DFT (PBEsol) run on α-quartz SiO2(10-10) with 7.6 vicinal silanols per nm², band of the torsion of OH bonded to Si (mixed with the motion of the slab's own bonds; skeletal bend at Si bonded to four O; 5 modes per cell), 1.3 nm² cell (remark: not checked against measurements; less sure, as it couples to atoms that were held; rough, from few k-points) finished: in-plane IR intensity per cell (x + y) = 370 km/mol
DFT (PBEsol) run on Si (001) (2×1 phase, H-capped elsewhere), band of the rock of CH3 bonded to Ge (2 modes per cell) at the reacting site after the step SiH3CH3(g) → SiH3* + CH3* (at neighbouring atoms of two dimers in one row (bare Ge and bare Ge)), 2.4 nm² cell (remark: not checked against measurements; the product may have lower forms) finished: out-of-plane IR intensity per cell = 0.7 km/mol
r²SCAN+rVV10 run on β-Si3N4(0001) with 6.0 NH2/nm² and 6.0 NH/nm², band of the scissor of NH2 bonded to two Si (one mode per cell) at the reacting site before the step N-MoF5* + NH3 → N-MoF4(NH2)* + HF (earlier: MoF6 binds at N-H and loses F as HF; one surface proton had also moved), 1.5 nm² cell (remark: not checked against measurements) finished: out-of-plane IR intensity per cell = 22 km/mol